Calculated properties

| Formula | Symmetry | System | Method | Result |
|---|---|---|---|---|
| 2H-LiNbS2 | P63/mmc | - | r2SCAN+rVV10 | ΔEf -1.5 eV atom⁻¹ |
| Pt7I2Br12 | Cmce | - | r2SCAN | ΔEf -0.3 eV atom⁻¹ |
| Mg2AsI6Br | C2/m | - | r2SCAN with independent particles and HSE06's gap, at long wavelengths | independent-particle birefringence Δn in the long-wavelength limit 0.154; long-wavelength refractive index (IPA) 2.20 |
| Ag2NOF7 | P1 | - | r2SCAN+rVV10 | calculated energy band gap 1.2 eV |
| Li11Ga2Al7 | R-3m | - | r2SCAN | ΔEf -0.2 eV atom⁻¹ |
| Sr3IrO6 | P21/c | - | harmonic phonons in HSE06 (as a correction to r2SCAN's, with PBEsol+U's Born charges) | HSE06-calculated single-axis √⟨u²⟩ of Sr at T = 298 K 0.094 Å; centroid of the Sr partial vibrational density of states (VDOS) in HSE06 135 cm^-1 |
| Bi6UO12 | R-3 | - | r2SCAN | D_calc 8.96 g/cm3; cohesive energy 4.55 eV atom⁻¹ |
| CrH3 | R-3c | - | r2SCAN | D_calc 2.87 g/cm3; decomposition energy ΔEd (compound minus competing phases) 97 meV per atom; cohesive energy 2.53 eV atom⁻¹ |
| KAg3Sn4Si6As12 | R3m | temperature: 300 | r2SCAN+rVV10 | highest principal lattice thermal conductivity (LTC) at room temperature from an r2SCAN phonon BTE calculation 0.99 W/m-K; lattice contribution to the thermal conductivity at room temperature (directional average, single isotope per element, r2SCAN + BTE) 0.98 W/m-K; Γ_4ph/Γ_total of heat-carrying phonons at room temperature (r2SCAN, BTE) 14.4 %; phonon MFP at 50% of cumulative κL at room temperature from the Boltzmann transport equation with r2SCAN 24.6 nm; κ_lat along the a axis at room temperature from the phonon Boltzmann equation in r2SCAN 0.99 W/m-K; b-axis κl at room temperature obtained by solving the BTE with the r²SCAN functional 0.99 W/m-K |
| Mn2PN3 | Cmc21 | - | r2SCAN | largest site-resolved magnetic moment 3.78 μ_B; μ0M 0.00 T; magnetic energy difference ΔE = E_other − EFM (lowest-energy other order) -314.5 meV per magnetic atom |
| YAgO2 | P63/mmc | - | r2SCAN | mean linear thermal expansion coefficient at room temperature within the full quasi-harmonic approximation (r2SCAN) 3.8 10⁻⁶/K; percentage of the positive CTE contribution offset by negative-Grüneisen modes at room temperature (r2SCAN) 36 %; lowest linear thermal expansion coefficient in any direction at room temperature (r2SCAN) 1.9 10⁻⁶/K; largest principal thermal expansion coefficient at room temperature calculated with r2SCAN 4.6 10⁻⁶/K |
| AlSi2C2N | R3m | - | HSE06 | calculated smallest valence-to-conduction band separation at the same k-point 4.69 eV |